{"formula": "MgZn2Te3", "sg": "Cmc21", "case": "wavelength: 248", "xc": "HSE06 with independent particles, at long wavelengths", "long-wave refractive index by independent particles on HSE06's bands": 2.49, "long-wave birefringence by independent particles on HSE06's bands": 0.023}
{"formula": "GaSiO3", "sg": "P1", "case": "wavelength: 248", "xc": "HSE06 with independent particles, at long wavelengths", "long-wave refractive index by independent particles on HSE06's bands": 1.69, "long-wave birefringence by independent particles on HSE06's bands": 0.083}
{"formula": "zinc-blende magnesium selenide", "case": "wavelength: 193", "lab value": "MgSe (phase not stated): refractive index 2.42 (at 589 nm)", "xc": "HSE06 with independent particles, at long wavelengths", "long-wave refractive index by independent particles on HSE06's bands": 2.06, "long-wave birefringence by independent particles on HSE06's bands": 0.000}
{"formula": "tetragonal CuN₂P", "sg": "I-42d", "case": "wavelength: 589", "xc": "HSE06 with independent particles, at long wavelengths", "long-wave refractive index by independent particles on HSE06's bands": 2.24, "long-wave birefringence by independent particles on HSE06's bands": 0.013}
{"formula": "cubic calcium fluoride (CaF₂)", "sg": "Fm-3m", "case": "wavelength: 589", "lab value": "refractive index 1.4338 (cubic, single crystal, at 589 nm, 298 K); CaF2 (Fm-3m): size of the birefringence 0.0025 (evaporated film, from columnar microstructure, optic axis normal to film)", "xc": "HSE06 with independent particles, at long wavelengths", "long-wave refractive index by independent particles on HSE06's bands": 1.45, "long-wave birefringence by independent particles on HSE06's bands": 0.000}
{"formula": "SrGa2As2", "sg": "P2/m", "case": "wavelength: 589", "xc": "HSE06 with independent particles, at long wavelengths", "long-wave refractive index by independent particles on HSE06's bands": 3.254, "long-wave birefringence by independent particles on HSE06's bands": 0.044}
{"formula": "wurtzite-derived orthorhombic zinc tin nitride", "sg": "Pna2₁", "case": "wavelength: 589", "xc": "HSE06 with independent particles, at long wavelengths", "long-wave refractive index by independent particles on HSE06's bands": 2.38, "long-wave birefringence by independent particles on HSE06's bands": 0.035}
{"formula": "rhombohedral AuInSe₂", "sg": "R-3m", "case": "wavelength: 248", "xc": "HSE06 with independent particles, at long wavelengths", "long-wave refractive index by independent particles on HSE06's bands": 2.68, "long-wave birefringence by independent particles on HSE06's bands": 0.313}
{"formula": "Pb2TeS", "sg": "R-3m", "case": "wavelength: 248", "xc": "HSE06 with independent particles, at long wavelengths", "long-wave refractive index by independent particles on HSE06's bands": 3.92, "long-wave birefringence by independent particles on HSE06's bands": 0.020}
{"formula": "gamma-Ba₄O₉Ta₂", "sg": "P6₃/m", "case": "wavelength: 589", "xc": "HSE06 with independent particles, at long wavelengths", "long-wave refractive index by independent particles on HSE06's bands": 1.87, "long-wave birefringence by independent particles on HSE06's bands": 0.061}
{"formula": "rhombohedral Ba₃In₄O₉", "sg": "R32", "case": "wavelength: 589", "xc": "HSE06 with independent particles, at long wavelengths", "long-wave refractive index by independent particles on HSE06's bands": 1.957, "long-wave birefringence by independent particles on HSE06's bands": 0.047}
{"formula": "monoclinic Cr₂MgSe₄", "sg": "C2/m", "case": "wavelength: 193", "xc": "HSE06 with independent particles, at long wavelengths", "long-wave refractive index by independent particles on HSE06's bands": 2.90, "long-wave birefringence by independent particles on HSE06's bands": 0.159}